r²SCAN gives the (010) surface of BaNi3As2 (C2/m) (no spin) an electron work function of 3.2 eV.
r²SCAN gives a (101)-oriented Ho6Ni2Ga surface (Immm) (spin-paired calculation) an electron work function of 3.6 eV.
r²SCAN predicts that the (120) surface of BiHg8Cd7O16 (C2/m) has an electron work function of 3.6 eV.
r²SCAN gives a (110)-oriented LiPd2Sn surface (Fm-3m) an electron work function of 4.2 eV.
r²SCAN gives the (001) surface of LiTi2O4 (C2/m) an electron work function of 2.6 eV.
r²SCAN+rVV10 gives a (010)-oriented ScIn2 surface (Cmmm) an electron work function of 3.9 eV.
r²SCAN predicts that the (10-10) surface of Zr10In3Sb3 (P-62m) has an electron work function of 4.2 eV.
r²SCAN gives a (114)-oriented Y2ZrCo2 surface (Immm) an electron work function of 3.2 eV.
r²SCAN gives the (110) surface of BaAuZn2Ge (I4mm) an electron work function of 3.2 eV.
r²SCAN gives a (210)-oriented Ba3Sn2 surface (P4/mbm) an electron work function of 2.2 eV.
r²SCAN predicts that a (30-1)-oriented SbAs2Se6 surface (C2/c) has an electron work function of 5.0 eV.
r²SCAN predicts that a (101)-oriented ordered Zr0.2Ti0.8Be surface (P4/mmm) has an electron work function of 4.0 eV.